Simulation summary

At the CCSD(T)//ωB97X-D3(BJ) level, the gas-phase dissociative ionization e⁻ + GeCl2(NMe2) → GeCl(NMe2) + Cl⁺ + 2 e⁻ (remark: not checked against measurements) shows a thermochemical threshold at 0 K of 14.79 eV.